DFT results

Co3MnGe2 (P-3m1) was studied in r²SCAN, where its field gradient Vzz (Mn) equals -0.01 ×10²¹ V/m².

Cr2ZnSe2S2 (F-43m) was studied in r²SCAN, where its field gradient Vzz (Cr) equals 0.35 ×10²¹ V/m², its field gradient's asymmetry (Cr) equals 0.54, its quadrupole coupling size (Cr) equals 1.28 MHz, its highest NQR line (Cr) equals 0.672 MHz, its field gradient Vzz (Se) equals 5.17 ×10²¹ V/m² and its field gradient's asymmetry (Se) equals 0.06.